Computed values

Calculations on the reaction O-H* + VOCl3 → O-VCl3(OH)* (addition across a double bond) on α-cristobalite SiO$_2$(101) surface with a single-silanol density of 4.9 nm⁻² (surface cell area 1.63 nm²) with r2SCAN+rVV10 (remark: not checked against measurements; a lower path may exist) yield a surface reaction barrier from the adsorbed reactant, E$_{act}$ of 1.02 eV, a TS energy vs. separated reactants of 0.50 eV, an activation energy for the back reaction of 0.66 eV and a ΔE‡_overall, largest rise from any state to a subsequent one of 1.02 eV.
Calculations on the ligand transfer F* + Sn(CH3)4 → CH3* + SnF(CH3)3, which hands CH3 to a top Hf atom (originally bonded to 6 F) on HfF4(100) (1.52 nm² cell) with ωB97M-V//r2SCAN+rVV10 (remark: r2SCAN+rVV10 missed its lab check on barriers; a more strongly bound state lies off this path) yield an overall activation energy with desorption included, taken as the largest climb from any state to a later one of 1.83 eV.